Simulation summary

DFT-r2SCAN gives an O atom (bonded to 2 In and 1 Ga; 2.67 Å from the defect) at an O vacancy (charge +2; the missing O was bonded to 1 In and 3 Zn; nearest metals Zn at 2.2 Å, In at 2.2 Å, Zn at 2.4 Å, Zn at 2.5 Å and Zn at 3.3 Å) in amorphous form of InGaZnO4 (remark: not checked against measurements; a learned potential made the glass; without the cell's charged background, about 0.2 eV higher per unit of positive charge; with the core hole its sign may differ) an initial-state O 1s core-level shift (CLS) from the mean O binding energy in the defect-free film of 0.27 eV and an O 1s BE shift (initial state only, same atom, defective minus pristine) of 0.41 eV.